Calculations on an O atom (bonded to 1 In and 3 Zn; 3.88 Å from the defect) at an O vacancy (charge +2; the missing O was bonded to 2 In and 2 Zn; nearest metals Zn at 1.9 Å, Zn at 2.3 Å, In at 2.3 Å, In at 3.0 Å and Zn at 3.3 Å) in low-density amorphous InGaZnO₄ (4.75 g/cm³) with HSE06 on r2SCAN geometries (remark: such values missed their lab check; a learned potential made the glass; the structure isn't a minimum in HSE06; includes a lasting rearrangement of the glass) yield a ¹⁷O NMR quadrupolar coupling parameter C_Q of 2.98 MHz.